Simulation summary

compound & symmetry & system & theory & lattice thermal conductivity within one 100 nm grain (a) [W/(m K)] & lattice thermal conductivity within one 100 nm grain (b) [W/(m K)] & lattice thermal conductivity within one 100 nm grain (c) [W/(m K)] \\
\hline
Y3RuO6 & R-3 & at 300 K & DFT-r2SCAN & 5.0 & 5.0 & 3.5 \\